DFT results

formula	system	theory	remark	result
elementary step SiH₃Cl* → SiH₂Cl* + H* on the Si termination of TaSi₂(101̄2) at 7.9 nm⁻² Br precoverage	1.53 nm² of surface per periodic cell	RPBE//rev-vdW-DF2	the surface itself rearranges; an adsorbed state may be short-lived; the layer has a lower arrangement that the search missed; may include a further rebuilding of the surface; the reactant is unbound in this method, so this means little	activation energy from the adsorbed reactant 1.85 eV
beta-Si₃N₄	B_Si–C_Si center, total magnetization (μB): 1 for q = 0, 0 for q = -1, metastable minimum for q = -1	HISS	the pair isn't bound at some charges; such barriers missed their lab check, and real ones can be far lower	Marcus barrier height for hole trapping at the defect with charge -1 0.35 eV
α-cristobalite SiO₂(101) surface with 4.9 single silanol groups per nm²	band of the Hf-O stretch of OH bonded to Hf and Zr (one mode per cell) at the reacting site after the step Zr-O-H* + HfCl4 → Zr-O-HfCl3* + HCl (earlier: ZrCl4 binds at O-H and loses Cl as HCl, then H2O replaces the grafted group's Cl with OH, releasing HCl (three times)), cell covering 1.6 square nanometres	DFT (PBEsol)	not checked against measurements; the product may have lower forms; less sure, as it couples to atoms that were held	infrared band strength per cell for out-of-plane polarisation 0.5 km/mol
SiCH₃ on IrSi(011) (axes b < a < c), Si termination, precovered with 12.7 Si per nm²	1.57 nm² of surface per periodic cell	rev-vdW-DF2	this method missed its lab check on clean surfaces; the surface itself rearranges	formation energy relative to CH₄(g), SiH₄(g) and H₂(g) -0.37 eV; weakening of adsorption relative to the clean surface (positive if weaker) 0.52 eV
deprotonation of [Au(C₅H₇O₂)(H₂O)] to [Au(C₅H₇O₂)(OH)]⁻ and H⁺ in aqueous solution	ligand, in any protonation state: acetylacetonate	PBE0-D3(BJ)/SMD//B3LYP-D4 with 12 explicit outer waters	the same calculation in ωB97M-V/SMD missed its lab check; the method's mean absolute error on like measurements is 2.2 log units	acid dissociation exponent at 25 °C 7.5
reaction H₂O₂ + Ge(OH)₃(NHGeF₃) → GeF₃(OOH) + Ge(OH)₃(NH₂) in aqueous solution	non-ionized species at 1 mol·L⁻¹ in pure water, solvent not modeled explicitly	ωB97M-V/C-PCM//B3LYP-D4	checked against only a few measurements	free energy of reaction ΔGr (T = 25 °C) 28.1 kJ mol⁻¹
CuInP₂S₆-type monolayer of CuInP₂Se₆	at +4% biaxial strain, uniform polarization reversal at fixed lattice, starting with the dipole pointing up, s is the path length over all atoms	r2SCAN+rVV10	not checked against measurements	vacuum-to-vacuum electrostatic potential step (top minus bottom, s = 0.39 Å) 0.35 V; vacuum-to-vacuum electrostatic potential step (top minus bottom, s = 0.76 Å) 0.28 V; vacuum-to-vacuum electrostatic potential step (top minus bottom, s = 1.28 Å) 0.15 V; vacuum-to-vacuum electrostatic potential step (top minus bottom, s = 1.63 Å) 0.11 V; vacuum-to-vacuum electrostatic potential step (top minus bottom, s = 2.07 Å) 0.07 V; vacuum-to-vacuum electrostatic potential step (top minus bottom, s = 2.48 Å) 0.00 V
Nb substituting for one Ni atom at a depth of 4.2 Å in Al/Ni-terminated NiAl(110)	-	rev-vdW-DF2	-	vertical position of Nb above the clean surface's outermost atoms -4.06 Å; off-centre displacement of the niobium atom 0.10 Å; Nb–Al nearest-neighbour distance 2.60 Å; Nb–Ni nearest-neighbour distance 2.84 Å; QTAIM charge of Nb -0.96 e; largest atomic displacement in the host lattice 0.23 Å
the reaction Si3H8* → SiH3SiH2* + SiH3* on Si-terminated tetragonal MoSi2(112) precovered with 6.5 Br per nm²	1.24 nm² cell	harmonic transition-state theory on rev-vdW-DF2	this method missed its lab check on clean surfaces' barriers; the layer has a lower arrangement that the search missed; the barrier may be too high, as the path starts above the reactants' lowest state; the surface itself rearranges; the layer rearranges into a higher form than its reference, and a lower one may exist	log10 of the reactive sticking probability at 300 °C, assuming no blocking by the layer -17.9
Si(100)-(2×1) with Cl-saturated dimers (1 Cl on each dimer Si)	one impact of a neutral 25 eV Cl atom, incident along the surface normal, on a trajectory passing 1.91 Å from the Si atom 1.2 Å below the top and 0.14 Å from the Si atom 2.5 Å below the top, substrate at 0 K, depth measured down from the topmost host atom, negative above it	r2SCAN molecular dynamics	the slab is thin for this impact; one trajectory, not a mean	projectile depth at 0.8 fs -4.55 Å; projectile depth at 6.1 fs -3.92 Å; projectile depth at 11.5 fs -3.29 Å; projectile depth at 16.9 fs -2.66 Å; projectile depth at 22.4 fs -2.03 Å; projectile depth at 27.9 fs -1.40 Å
the reaction AlCl3F* → AlCl3* + F* on Al-terminated D023-ZrAl3(110)	-	rev-vdW-DF2	this method missed its lab check	activation energy from the adsorbed reactant 0.15 eV
amorphous In-Zn oxide (In:Zn = 1:5)	Zn atom (bonded to 3 O at 1.86 to 1.94 Å), defect-free, quenched sample 4	LAK on r2SCAN geometries	such values missed their lab check; a learned potential made the glass	⁶⁷Zn NQCC (C_Q) 53.2 MHz